Relaxed structures from a DFT study of interstitial H near the interface of amorphous SiO2 on β-Ga2O3(010)

They can include metastable forms and reference structures, such as a clean host or a free molecule. Learned potentials proposed many of the starting structures, and made any amorphous part.

A periodic cell (Ga64HO176Si40, charge -1), relaxed in r2SCAN:
281
Lattice="12.2476 0 0 -2.7362 11.2917 0 0 0 24.9266" pbc="T T T"
Ga 10.18 6.945 0.168
O -0.574 8.317 0.215
O 1.275 3.259 0.275
O 8.742 5.155 0.341
O 9.93 2.772 0.496
Ga 6.832 5.26 0.6
O 7.826 10.587 0.645
Ga 4.031 0.696 0.699
Ga 0.219 4.68 0.728
O 8.558 8.121 0.743
O 6.128 1.269 0.812
O 5.425 4.188 0.789
O 4.633 7.059 0.845
O 3.905 9.626 0.786
O 1.148 6.243 0.954
Ga 5.506 10.343 1.015
Ga 0.426 0.028 1.122
O 2.13 0.692 1.064
Ga 2.911 6.431 1.335
H 1.339 8.867 1.379
Ga 0.265 7.775 1.888
O -1.474 6.786 1.984
Ga 2.832 9.468 2.23
Ga 4.534 3.815 2.268
O -0.703 4.154 2.268
O -2.211 9.854 2.265
O -0.027 1.288 2.411
Ga 7.095 1.552 2.389
O 3.799 2.13 2.395
O 7.838 3.241 2.405
Ga 9.75 3.437 2.427
O 6.958 5.981 2.365
O 6.353 8.963 2.365
O 1.772 10.971 2.355
O 8.381 0.214 2.49
Ga 1.9 1.847 2.494
O 3.192 5.063 2.516
Ga 5.641 7.25 2.492
Ga 8.314 9.065 2.476
O 2.698 7.64 2.701
Ga 9.921 6.578 3.625
O 0.032 8.518 3.688
Ga 0.301 4.323 3.834
Ga 7.257 4.612 3.783
O 9.256 4.841 3.764
O 3.977 9.694 3.832
Ga -1.064 9.983 3.756
O 2.294 0.442 3.929
Ga 4.314 0.722 3.884
Ga 11.212 0.914 3.864
O 6.136 1.317 3.926
O 9.994 2.277 3.879
O 1.565 2.998 3.916
O 5.451 3.996 3.902
O 8.642 7.897 3.861
Ga 5.8 10.245 3.938
O 7.838 10.447 3.897
O 0.968 6.001 4.019
O 4.796 6.888 4.04
Ga 2.912 6.295 4.067
O -1.435 6.741 5.256
Ga 0.403 7.355 5.283
O -2.03 9.731 5.33
O -0.032 1.108 5.401
Ga 7.155 1.462 5.436
Ga 1.806 1.728 5.384
O 3.804 1.994 5.423
O 7.768 3.208 5.393
Ga 9.725 3.451 5.394
Ga 4.451 3.756 5.442
O -0.695 4.032 5.359
O 7.072 5.715 5.404
O 6.375 8.859 5.405
Ga 8.38 9.115 5.379
Ga 3.01 9.396 5.353
O 1.751 10.744 5.394
O 8.378 0.096 5.459
O 3.206 5.101 5.526
Ga 5.84 7.063 5.521
O 2.388 7.643 5.492
Ga 9.812 6.512 6.791
O 8.601 7.897 6.838
O 2.316 0.367 6.927
Ga 4.291 0.619 6.92
Ga 11.217 0.871 6.914
O 6.109 1.202 6.934
O 9.968 2.197 6.865
O 1.575 2.888 6.878
Ga 0.352 4.251 6.85
Ga 7.253 4.496 6.897
O 9.257 4.734 6.856
O 0.138 8.473 6.871
O 3.985 9.581 6.922
Ga -1.024 9.88 6.867
Ga 5.836 10.141 6.912
O 7.862 10.408 6.91
O 5.41 3.921 7.02
O 0.929 5.994 6.963
Ga 2.937 6.288 7.01
O 4.811 6.868 7.029
Ga 1.813 1.687 8.333
Ga 8.363 9.085 8.342
O 8.337 0.059 8.423
O 0.006 1.006 8.433
O 7.758 3.099 8.37
Ga 9.766 3.344 8.352
O -0.65 3.948 8.357
O 7.129 5.692 8.428
O -1.478 6.648 8.375
Ga 0.368 7.251 8.408
O 6.354 8.829 8.425
Ga 2.967 9.359 8.445
O -2.037 9.646 8.396
Ga 7.071 1.381 8.482
O 3.785 1.989 8.509
O 3.167 5.087 8.52
O 2.366 7.597 8.464
O 1.738 10.732 8.495
Ga 4.461 3.78 8.641
Ga 5.852 7.016 8.556
O 9.353 4.581 9.783
O 8.54 7.817 9.771
O 10.092 2.106 9.876
O 1.485 2.78 9.854
Ga 0.309 4.179 9.88
Ga 7.383 4.387 9.901
Ga 9.744 6.407 9.883
Ga 5.812 10.15 9.857
O 7.833 10.37 9.902
O 2.287 0.201 9.997
Ga 4.224 0.675 9.998
Ga 11.276 0.761 9.974
O 6.04 1.214 10.016
O 0.899 5.904 9.983
Ga 2.911 6.305 10.002
O 4.804 6.91 10.045
O -0.044 8.233 10.003
O 3.955 9.62 9.973
Ga -1.06 9.713 9.951
O 5.535 4.127 10.12
Ga 1.799 1.645 11.3
O 7.878 3.143 11.27
Ga 9.751 3.228 11.335
Ga 8.135 8.783 11.301
O 3.502 5.085 11.403
Ga 5.326 5.765 11.404
O 7.257 5.756 11.402
O 2.395 7.557 11.363
O 9.917 9.605 11.398
O 8.186 0.149 11.457
Ga 7.022 1.586 11.548
O 3.644 1.868 11.46
O -0.613 3.812 11.469
O 6.304 9.163 11.517
O 0.074 0.853 11.623
Ga 0.591 7.13 11.636
Ga 3.076 9.216 11.566
O 9.884 6.194 11.702
O 1.61 10.386 11.782
Ga 3.493 3.519 12.219
Si 8.444 6.276 12.478
Si -2.245 10.789 12.502
O 1.681 3.157 12.596
Si 5.559 10.209 12.558
O -0.076 8.49 12.671
Si 0.333 4.129 12.817
O 0.622 5.681 12.811
O 8.167 7.808 12.842
O 9.811 2.367 12.945
Si 0.535 9.93 12.945
O -0.697 11.074 12.879
O 6.01 1.59 13.018
O 4.146 9.614 12.97
O 5.129 6.298 13.165
O 9.039 10.483 13.717
O 4.672 3.785 13.76
O 8.509 5.313 13.772
O 6.427 10.731 13.789
O -0.359 3.476 14.121
Si 5.791 2.568 14.23
Si 10.528 2.611 14.351
Si 4.594 5.427 14.368
O 1.06 9.93 14.474
Si 7.772 10.922 14.644
O 7.089 3.338 14.731
O 3.024 5.487 14.815
Si 8.313 4.348 15.043
O 10.778 1.162 15.064
O 5.086 1.774 15.424
O 9.62 3.481 15.365
O 5.558 5.585 15.635
O 1.241 7.414 15.578
Si 1.183 9.041 15.814
O 7.63 9.916 15.88
Si 2.283 6.247 16.062
O 5.028 9.146 16.329
O 7.996 5.186 16.382
O 2.555 9.497 16.519
Si 6.65 5.986 16.768
O 3.511 7.033 16.767
O 6.991 7.549 16.796
Si 6.568 9.102 16.783
O 0.047 9.432 16.892
Si 4.646 1.943 16.953
O 3.127 1.413 17.058
O 1.606 5.166 17.095
Si 3.737 8.599 17.118
O 4.737 3.505 17.396
O 5.582 1.09 17.957
O 6.145 5.515 18.235
O 6.493 9.838 18.218
O 0.863 1.84 18.32
O 10.538 1.983 18.354
Si 2.368 1.295 18.479
O 7.963 1.924 18.496
Si -0.075 9.558 18.508
O 8.9 10.909 18.532
Si 5.293 4.249 18.744
Si 1.119 5.33 18.665
O 3.693 8.594 18.745
O -0.489 5.204 18.781
Si 11.798 1.173 18.946
O -1.205 8.479 18.866
O -0.474 11.056 18.939
O 1.642 6.813 18.994
O 8.367 8.451 19.135
Si 6.513 1.639 19.166
Si 7.767 9.939 19.187
Si 9.284 2.452 19.255
O 1.27 9.289 19.371
O 3.162 2.204 19.549
O 9.493 4.019 19.547
O 6.075 3.138 19.625
Si 2.37 8.12 19.58
O 4.106 4.715 19.726
O 1.64 4.292 19.809
Si 9.787 8.041 19.755
Si 10.601 5.131 19.914
O 9.743 6.469 19.922
Si 3.034 3.635 20.323
O 6.398 0.612 20.398
O 11.736 1.22 20.58
O 7.329 10.498 20.633
O 9.213 1.716 20.688
O 2.742 7.778 21.099
O 9.853 8.817 21.143
Si 10.328 0.694 21.272
O -0.948 5.018 21.388
Si 5.71 0.312 21.842
O 4.186 0.84 21.863
O 3.292 3.328 21.89
O 3.137 10.045 22.196
Si 2.876 8.497 22.541
Si 10.041 8.713 22.716
O 10.208 0.69 22.822
Si 3.431 1.937 22.818
Si 11.137 4.433 22.876
O 6.531 1.113 22.966
O -0.12 3.17 22.997
O 9.607 3.908 23.012
O -0.814 9.496 22.968
O 1.873 1.53 23.063
O 9.905 7.227 23.305
O 4.16 7.787 23.265
O 1.531 8.231 23.397
O 8.759 9.519 23.37
Si 0.801 2.273 23.985
O 6.444 6.402 24.1
Si 0.355 9.19 24.067
O 4.109 2.029 24.255
O 7.545 3.043 24.306
O -0.868 5.3 24.272
Si 5.336 7.52 24.316
Si 7.039 1.501 24.411
Si 8.975 3.755 24.479
O 6.252 8.938 24.47
O 1.107 10.497 24.532
Ga 10.213 1.014 24.567
O -0.151 1.084 24.611
Si 7.88 9.194 24.65
O 8.372 0.573 24.764

A periodic cell (Ga64HO176Si40, charge -1), relaxed in r2SCAN:
281
Lattice="12.2476 0 0 -2.7362 11.2917 0 0 0 24.9266" pbc="T T T"
O 1.218 3.119 0.087
O 8.77 5.132 0.325
O 9.941 2.721 0.424
Ga 6.742 5.072 0.527
Ga 9.779 6.739 0.47
O 7.62 10.505 0.49
Ga 0.221 4.55 0.577
Ga 4.114 0.921 0.691
O 4.594 7.042 0.749
O 8.411 8.075 0.749
O 3.988 9.639 0.73
O 6.114 1.37 0.829
O 5.223 4.22 0.784
O 1.118 6.124 0.835
O 2.211 0.681 0.996
O 0.494 8.805 0.977
Ga 5.573 10.395 0.989
Ga -2.166 11.242 0.998
Ga 2.886 6.392 1.209
O -1.5 6.801 2.034
O -0.726 4.122 2.163
O 6.991 5.916 2.243
Ga 0.415 7.447 2.199
Ga 2.913 9.557 2.175
O -2.233 9.8 2.158
O 0.01 1.207 2.304
O 3.784 2.125 2.345
Ga 4.431 3.842 2.31
Ga 5.693 7.209 2.341
O 6.343 8.946 2.321
O 1.771 10.957 2.327
Ga 7.106 1.563 2.412
O 7.827 3.262 2.361
Ga 9.735 3.427 2.394
O 8.406 0.245 2.475
Ga 1.907 1.766 2.477
O 3.055 5.072 2.474
O 2.43 7.722 2.475
Ga 8.272 9.095 2.47
Ga 0.28 4.291 3.734
Ga 9.897 6.577 3.693
O 3.971 9.761 3.725
Ga -1.098 9.938 3.69
Ga 11.235 0.917 3.777
O 10.011 2.28 3.831
Ga 7.208 4.64 3.773
O 9.236 4.841 3.752
O 0.836 6.049 3.793
O 4.729 6.735 3.769
O 8.639 7.904 3.829
O -0.004 8.494 3.762
O 7.838 10.469 3.823
O 2.292 0.386 3.89
Ga 4.341 0.61 3.908
O 6.124 1.322 3.923
O 1.538 2.962 3.859
O 5.412 3.968 3.88
Ga 5.801 10.247 3.928
Ga 2.846 6.311 3.991
O -0.044 1.099 5.343
O 7.737 3.23 5.348
O -0.697 4.044 5.284
O 6.92 5.776 5.343
O -1.457 6.721 5.302
Ga 0.345 7.372 5.339
O 6.45 8.884 5.349
O -2.056 9.722 5.294
Ga 7.131 1.47 5.446
Ga 1.802 1.691 5.354
O 3.784 1.948 5.377
Ga 9.705 3.466 5.352
Ga 4.401 3.732 5.419
O 3.14 5.086 5.447
Ga 5.592 7.147 5.419
O 2.245 7.581 5.394
H 4.357 8.212 5.41
Ga 8.369 9.09 5.379
Ga 3.144 9.29 5.354
O 1.824 10.666 5.395
O 8.349 0.094 5.453
O 9.959 2.205 6.806
O 1.558 2.866 6.834
Ga 0.324 4.221 6.803
Ga 7.19 4.554 6.837
O 9.209 4.738 6.814
Ga 9.789 6.501 6.84
O 8.607 7.896 6.85
O 2.308 0.339 6.888
Ga 4.298 0.537 6.904
Ga 11.198 0.867 6.861
O 6.08 1.22 6.938
O 0.891 5.969 6.932
O 0.088 8.46 6.921
Ga -1.071 9.865 6.854
Ga 5.82 10.142 6.918
O 7.848 10.409 6.909
O 5.372 3.896 6.984
Ga 2.9 6.232 6.991
O 3.946 9.72 7.031
O 4.778 6.706 7.066
Ga 1.798 1.67 8.298
O 7.739 3.079 8.34
Ga 9.726 3.321 8.319
O -0.685 3.929 8.309
Ga 8.335 9.072 8.347
O 8.362 0.068 8.45
O -0.011 0.989 8.384
O 7.126 5.673 8.414
O -1.495 6.615 8.409
Ga 0.347 7.223 8.435
O 2.339 7.572 8.442
O 6.329 8.808 8.409
O -2.064 9.634 8.397
Ga 7.062 1.359 8.479
O 3.757 1.967 8.486
O 3.099 5.031 8.506
Ga 5.835 6.988 8.537
Ga 2.932 9.343 8.491
O 1.681 10.7 8.511
Ga 4.432 3.759 8.61
O 10.087 2.08 9.835
O 1.44 2.752 9.821
Ga 0.273 4.16 9.838
O 9.33 4.546 9.772
O 8.513 7.787 9.77
Ga 11.266 0.729 9.932
Ga 7.362 4.341 9.874
Ga 9.708 6.373 9.902
Ga -1.077 9.691 9.944
Ga 5.788 10.127 9.863
O 7.82 10.338 9.902
O 2.254 0.178 9.982
Ga 4.195 0.67 9.972
O 6.019 1.181 10.004
O 0.874 5.882 9.961
Ga 2.889 6.279 9.982
O 4.784 6.885 10.03
O -0.064 8.212 10.033
O 3.934 9.603 10.008
O 5.51 4.104 10.087
O 7.853 3.087 11.247
Ga 1.758 1.617 11.267
Ga 9.728 3.177 11.303
O 2.375 7.533 11.346
Ga 8.121 8.753 11.301
O 3.605 1.839 11.422
O -0.643 3.794 11.434
O 3.482 5.067 11.38
Ga 5.312 5.739 11.38
O 7.241 5.704 11.405
O 9.913 9.56 11.398
O 8.164 0.113 11.5
O 6.29 9.135 11.512
O 0.05 0.808 11.606
Ga 6.985 1.538 11.551
Ga 0.574 7.125 11.65
Ga 3.059 9.186 11.598
O 9.859 6.156 11.713
O 1.603 10.36 11.811
Ga 3.457 3.49 12.164
Si 8.417 6.241 12.487
Si -2.256 10.751 12.494
O 1.651 3.134 12.555
Si 5.551 10.158 12.582
O -0.052 8.467 12.738
Si 0.305 4.104 12.781
O 0.596 5.656 12.793
O 8.136 7.775 12.839
O 9.816 2.293 12.9
O -0.713 11.049 12.882
O 5.91 1.521 12.984
O 4.143 9.553 13.002
Si 0.535 9.924 12.981
O 5.108 6.264 13.143
O 4.607 3.739 13.715
O 9.035 10.423 13.71
O 8.502 5.309 13.803
O 6.428 10.629 13.832
O -0.377 3.437 14.084
Si 5.743 2.53 14.18
Si 10.529 2.544 14.306
Si 4.55 5.376 14.32
O 1.065 9.985 14.513
O 7.096 3.266 14.562
Si 7.785 10.859 14.66
O 3.003 5.52 14.811
O 10.792 1.11 15.038
Si 8.297 4.252 14.996
O 9.605 3.395 15.318
O 5.093 1.807 15.447
O 5.521 5.409 15.584
O 1.298 7.493 15.607
Si 1.254 9.114 15.856
O 7.695 9.909 15.949
Si 2.334 6.319 16.07
O 7.93 4.963 16.394
O 7.043 7.39 16.405
O 2.664 9.548 16.515
O 5.185 9.234 16.592
Si 6.627 5.867 16.665
O 3.601 7.092 16.745
Si 6.75 8.916 16.797
O 3.11 1.478 17.046
Si 4.634 2.002 16.966
O 0.132 9.493 16.962
O 1.636 5.263 17.113
Si 3.815 8.645 17.181
O 4.703 3.56 17.413
O 5.569 1.167 17.989
O 6.106 5.595 18.179
O 0.803 1.893 18.271
O 10.522 2.152 18.354
O 7.004 9.064 18.369
O 8.781 10.975 18.426
Si 2.321 1.4 18.453
O 7.966 2.015 18.51
Si 1.082 5.479 18.648
Si -0.026 9.69 18.563
Si 5.264 4.332 18.739
O -0.531 5.389 18.733
O 3.703 8.625 18.802
Si 11.728 1.227 18.883
O 1.573 6.98 18.948
O -1.169 8.656 19.01
O -0.487 11.177 18.957
Si 6.516 1.736 19.179
Si 9.26 2.681 19.207
O 9.38 4.286 19.322
Si 7.858 9.988 19.344
O 1.329 9.472 19.421
O 3.088 2.341 19.508
O 6.063 3.236 19.626
Si 2.344 8.228 19.606
O 4.08 4.816 19.716
O 1.593 4.455 19.807
Si 10.545 5.278 19.851
O 9.808 6.681 20.087
Si 10.137 8.241 20.238
Si 2.977 3.758 20.298
O 8.75 9.031 20.259
O 6.911 10.854 20.323
O 6.466 0.71 20.411
O 11.671 1.177 20.519
O 9.277 2.127 20.731
O 2.626 7.837 21.128
Si 10.183 0.857 21.173
O -1.016 4.863 21.272
O -1.393 8.603 21.633
Si 5.752 0.385 21.839
O 4.237 0.936 21.807
O 3.213 3.407 21.857
O 3.235 10.109 22.157
Si 2.87 8.582 22.54
O 10.09 0.587 22.712
Si 11.105 4.209 22.733
Si 3.435 2.008 22.759
O -0.243 2.869 22.793
O 1.914 1.441 22.948
O 9.524 3.818 22.922
O 6.536 1.24 22.958
O 4.105 7.722 23.192
Si -1.858 8.727 23.166
O 8.841 9.308 23.332
O 1.542 8.444 23.451
Si 0.763 2.115 23.823
O 10.366 7.277 23.819
O -0.844 9.732 23.917
O 6.385 6.23 24.029
O -0.847 5.002 24.108
O 4.084 2.215 24.189
Si 5.312 7.404 24.194
O 6.247 8.78 24.236
Si 7.011 1.586 24.42
O 7.493 3.168 24.39
Si 9.019 3.731 24.432
O -0.153 0.89 24.484
Ga 10.196 0.957 24.453
Si 7.812 9.103 24.538
Si 0.711 9.458 24.466
O 1.548 10.8 24.454
O 8.333 0.661 24.744

A periodic cell (Ga64HO176Si40, charge -1), relaxed in r2SCAN:
281
Lattice="12.2476 0 0 -2.7362 11.2917 0 0 0 24.9266" pbc="T T T"
O 1.234 3.142 0.099
O 8.699 5.117 0.293
Ga 9.791 6.696 0.251
O 9.908 2.718 0.395
Ga 6.723 5.147 0.542
O 7.639 10.528 0.523
Ga 0.176 4.53 0.598
Ga 4.087 0.915 0.671
O 8.406 8.072 0.692
O 6.087 1.328 0.816
O 5.294 4.147 0.773
O 4.576 7.048 0.806
O 3.955 9.618 0.786
O 2.191 0.688 1.011
O 1.1 6.079 0.956
O 0.749 8.842 0.962
Ga 5.56 10.355 0.99
Ga -2.187 11.225 1.013
Ga 2.862 6.411 1.286
O -1.518 6.957 1.761
O -0.724 3.958 2.122
Ga 0.316 7.494 2.109
Ga 2.845 9.514 2.201
O -2.211 9.782 2.177
O -0.023 1.163 2.317
O 7.827 3.204 2.347
Ga 4.49 3.822 2.306
O 6.916 5.911 2.293
O 6.367 8.918 2.344
O 1.776 10.971 2.339
Ga 7.088 1.516 2.396
O 3.764 2.134 2.366
Ga 9.728 3.381 2.418
Ga 5.646 7.216 2.421
O 8.374 0.185 2.494
Ga 1.851 1.8 2.472
O 3.219 5.134 2.535
Ga 8.33 8.979 2.463
O 2.419 7.702 2.561
H -0.881 5.728 3.446
Ga 10.05 6.493 3.722
O -0.006 8.437 3.747
Ga -1.081 9.924 3.712
Ga 11.221 0.86 3.798
O 1.468 2.997 3.845
Ga 0.186 4.383 3.761
Ga 7.248 4.587 3.771
O 9.179 4.781 3.777
O 8.723 7.822 3.844
O 3.969 9.645 3.81
O 2.27 0.404 3.89
Ga 4.293 0.683 3.878
O 6.119 1.297 3.924
O 9.993 2.221 3.857
O 5.445 3.974 3.901
Ga 5.807 10.191 3.924
O 7.854 10.383 3.861
O 4.749 6.944 3.968
O 1.072 5.986 4.079
Ga 2.926 6.305 4.077
Ga 1.769 1.741 5.332
O -0.719 4.004 5.345
O -2.031 9.712 5.313
O 8.367 0.053 5.439
O -0.047 1.079 5.353
Ga 7.148 1.424 5.434
O 3.771 1.98 5.382
O 7.752 3.17 5.396
Ga 9.706 3.424 5.375
O 7.013 5.686 5.386
Ga 0.404 7.31 5.378
O 6.38 8.822 5.372
Ga 8.398 9.049 5.368
Ga 3.011 9.393 5.351
O 1.741 10.728 5.387
Ga 4.454 3.726 5.453
O 3.261 5.105 5.532
O -1.445 6.811 5.46
Ga 5.798 7.044 5.483
O 2.411 7.641 5.496
O 9.955 2.173 6.849
O 1.559 2.88 6.842
Ga 0.331 4.243 6.82
O 2.304 0.351 6.905
Ga 4.269 0.597 6.915
Ga 11.205 0.847 6.872
O 6.092 1.173 6.927
Ga 7.241 4.473 6.894
O 9.227 4.71 6.871
Ga 9.774 6.493 6.907
O 8.546 7.866 6.867
O 0.193 8.494 6.934
O 3.99 9.572 6.917
Ga -1.022 9.855 6.854
Ga 5.843 10.12 6.908
O 7.855 10.382 6.89
O 5.41 3.88 7.028
O 0.936 5.983 6.974
Ga 2.95 6.268 7.019
O 4.815 6.865 7.019
Ga 1.798 1.674 8.295
Ga 9.754 3.323 8.34
O -0.664 3.942 8.336
Ga 8.35 9.072 8.35
O 8.335 0.042 8.421
O -0.004 0.981 8.396
O 7.748 3.07 8.378
O 7.118 5.661 8.434
Ga 0.374 7.24 8.448
O 6.345 8.82 8.426
Ga 2.969 9.344 8.441
O -2.043 9.611 8.384
Ga 7.06 1.355 8.475
O 3.772 1.967 8.488
O 3.174 5.067 8.521
O -1.478 6.634 8.461
Ga 5.862 7.003 8.544
O 2.382 7.578 8.473
O 1.735 10.711 8.488
Ga 4.458 3.753 8.646
O 1.463 2.76 9.82
O 9.34 4.553 9.797
O 8.525 7.788 9.786
Ga 11.278 0.742 9.947
O 10.093 2.085 9.858
Ga 0.301 4.174 9.855
Ga 7.374 4.349 9.91
Ga 9.728 6.378 9.947
Ga -1.066 9.692 9.939
Ga 5.809 10.136 9.861
O 7.834 10.35 9.898
O 2.276 0.177 9.98
Ga 4.214 0.645 9.985
O 6.032 1.188 10.009
O 0.908 5.894 9.98
Ga 2.916 6.297 9.999
O 4.813 6.896 10.034
O -0.021 8.235 10.04
O 3.954 9.611 9.974
O 5.525 4.098 10.132
Ga 1.783 1.628 11.266
O 7.87 3.103 11.282
Ga 9.747 3.195 11.321
Ga 8.132 8.762 11.31
O 3.628 1.849 11.419
O -0.618 3.805 11.448
O 3.499 5.085 11.397
O 7.253 5.718 11.431
Ga 5.327 5.758 11.397
O 2.408 7.547 11.369
O 9.924 9.572 11.397
O 8.186 0.13 11.484
O 6.304 9.149 11.516
O 0.071 0.824 11.605
Ga 7 1.551 11.552
Ga 3.08 9.209 11.57
Ga 0.608 7.135 11.66
O 9.866 6.151 11.756
O 1.617 10.384 11.778
Ga 3.49 3.5 12.166
Si 8.421 6.256 12.52
Si -2.238 10.765 12.491
O 1.68 3.146 12.556
Si 5.567 10.182 12.576
O -0.031 8.486 12.726
Si 0.334 4.115 12.793
O 0.619 5.668 12.807
O 9.841 2.312 12.918
O 8.15 7.795 12.855
O -0.694 11.065 12.871
O 5.933 1.533 12.99
O 4.149 9.591 12.982
Si 0.556 9.944 12.96
O 5.116 6.306 13.151
O 4.654 3.77 13.707
O 9.052 10.447 13.709
O 8.485 5.335 13.845
O 6.443 10.659 13.823
O -0.343 3.445 14.097
Si 5.766 2.545 14.184
Si 10.555 2.564 14.322
Si 4.575 5.403 14.326
O 1.094 10.002 14.488
O 7.124 3.257 14.595
Si 7.799 10.88 14.658
O 3.021 5.511 14.806
Si 8.311 4.261 15.027
O 10.807 1.126 15.052
O 9.638 3.426 15.331
O 5.081 1.832 15.436
O 5.556 5.464 15.584
O 1.302 7.497 15.572
Si 1.267 9.119 15.826
O 7.703 9.918 15.936
Si 2.322 6.312 16.049
O 7.939 4.956 16.432
O 7.119 7.406 16.478
O 5.182 9.175 16.493
O 2.676 9.546 16.488
Si 6.653 5.888 16.69
O 3.582 7.073 16.743
Si 6.746 8.936 16.783
O 0.15 9.506 16.934
O 3.106 1.51 17.037
Si 4.629 2.034 16.957
O 1.604 5.258 17.082
Si 3.821 8.63 17.144
O 4.699 3.594 17.402
O 5.577 1.202 17.971
O 6.099 5.62 18.192
O 0.805 1.907 18.283
Si 2.325 1.416 18.447
O 10.527 2.222 18.379
O 6.887 9.194 18.353
O 8.748 11.028 18.442
O 7.968 2.067 18.516
Si -0.011 9.7 18.536
Si 1.073 5.482 18.625
Si 5.251 4.358 18.739
O -0.538 5.415 18.736
O 3.718 8.634 18.766
Si 11.719 1.275 18.904
O 1.59 6.978 18.911
O -0.46 11.188 18.937
O -1.182 8.685 18.961
Si 6.514 1.769 19.17
Si 9.254 2.739 19.227
Si 7.808 10.039 19.338
O 9.375 4.343 19.362
O 1.334 9.456 19.405
O 3.095 2.356 19.501
O 6.047 3.261 19.626
Si 2.365 8.22 19.573
O 4.065 4.838 19.714
O 1.582 4.456 19.782
Si 10.562 5.317 19.881
O 9.863 6.731 20.148
Si 10.126 8.306 20.201
O 8.692 9.003 20.169
Si 2.966 3.772 20.291
O 6.452 0.732 20.392
O 6.909 10.889 20.37
O 11.662 1.226 20.54
O 9.261 2.168 20.742
O 2.668 7.802 21.088
Si 10.175 0.908 21.198
O -0.984 4.889 21.29
O -1.433 8.819 21.572
Si 5.72 0.383 21.806
O 4.217 0.965 21.781
O 3.19 3.424 21.851
O 3.186 10.098 22.081
Si 2.848 8.577 22.493
O 10.072 0.665 22.736
Si 3.415 2.022 22.75
Si 11.097 4.274 22.763
O 1.89 1.458 22.943
O -0.253 2.935 22.854
O 9.519 3.887 22.927
O 6.516 1.166 22.958
Si -1.95 8.749 23.092
O 4.063 7.765 23.237
O 8.788 9.406 23.316
O 1.486 8.451 23.354
O 10.108 7.221 23.505
Si 0.758 2.135 23.844
O -0.907 9.569 24.022
O -0.861 5.103 24.136
O 6.347 6.301 24.053
O 4.06 2.227 24.183
Si 5.269 7.463 24.247
O 7.472 3.1 24.323
O 6.2 8.85 24.294
Si 6.997 1.534 24.41
Si 8.96 3.707 24.411
Si 0.713 9.453 24.415
O 1.466 10.841 24.357
O -0.151 0.908 24.5
Ga 10.189 0.966 24.487
Si 7.794 9.143 24.546
O 8.317 0.616 24.763
